Calculated properties

Ca2Sb2O7 (Fd-3m) | r²SCAN shifted to the HSE06 gap | absorption coefficient at 589 nm from direct transitions: 1.1 per μm | ideal PCE at 0.5 μm absorber thickness (direct transitions only): 21.3 %
Ca2RuIr3Si4 (P-4m2) | r²SCAN | DOS at the Fermi level (SOC included): 0.41 per eV per atom | SOC-corrected cohesive energy: 5.71 eV/atom
ordered SrMg0.5Zn1.5Si2 (P-4m2) | r²SCAN | strontium 4d density of states at the Fermi energy per eV per strontium atom: 0.13 | zinc 3d density of states at the Fermi energy per eV per zinc atom: 0.013 | silicon 3p density of states at the Fermi energy per eV per silicon atom: 0.35
NaCrW2O8 (P2/c) | r²SCAN+U | mean Bader atomic volume of sodium: 8.1 Å3 | mean Bader atomic volume of chromium: 7.7 Å3 | mean Bader atomic volume of tungsten: 8.9 Å3 | mean Bader atomic volume of oxygen: 13.2 Å3
CrNi6In (P4/mmm) | r²SCAN | width of the hyperbolic region: 0.00 eV | average interband ε₂ between 800 and 2500 nm: 61
Mg14InSn (P4/mmm) | r²SCAN | DOS at the Fermi level (SOC included): 0.34 per eV per atom
Pr(HF)(BF4)2F (P21/m) | r²SCAN | number of 2p electrons per fluorine atom in filled states: 5.5 | fluorine 2p band centre (filled states only, valence band top at zero): -2.13 eV
Ca2AgGeSi2 (Fmmm) | r²SCAN (remark: metallic, and in good metals electrons carry most of the heat) | K/G: 1.43 | longitudinal sound velocity vL: 5.60 km/s | shear-wave speed cs: 3.37 km/s | average sound velocity: 3.72 km/s | Debye temp.: 396 K | lower limit of lattice thermal conductivity: 0.88 W m⁻¹ K⁻¹
K2NaYI6 (R3) | r²SCAN+rVV10 | E_form: -1.60 eV/atom
FePtCu (P21/m) | r²SCAN | number of 3d electrons per iron atom in filled states: 6.6 | occupied Fe 3d band centre relative to EF: -3.28 eV | number of 5d electrons per platinum atom in filled states: 9.1 | occupied Pt 5d band centre relative to EF: -3.76 eV | number of 3d electrons per copper atom in filled states: 9.7 | occupied Cu 3d band centre relative to EF: -2.86 eV
NaBiCoF6 (P-31c) | r²SCAN+U | mean Bader atomic volume of sodium: 7.7 Å3 | mean Bader atomic volume of bismuth: 17.8 Å3 | mean Bader atomic volume of cobalt: 9.2 Å3 | mean Bader atomic volume of fluorine: 15.5 Å3
RbNaMnCl6 (P312) | r²SCAN+U+rVV10 | average volume per atom: 29.3 Å^3/atom